Calculated properties

With DFT (LDA), we obtain for Ga substituting for Al in Zr2AlN (P63/mmc) (1 in 8) a density of states N(E) averaged over approximately E_F ± 0.4 eV of 0.370 states/eV per atom.
With TPSS, we obtain for TaMo5 (P4/mmm) a density of states N(E) averaged over approximately E_F ± 0.4 eV of 0.557 states/eV per atom.
Calculations on a neutral Pb vacancy (next to 4 Ge) in Pb3Ge2Si (P3m1) (24-atom cell) with DFT-PBE yield a density of states N(E) averaged over approximately E_F ± 0.4 eV of 0.317 states/eV per atom.
With DFT (LDA), we obtain for PtNi3Si4 (R3) a density of states N(E) averaged over approximately E_F ± 0.4 eV of 0.380 states/eV per atom.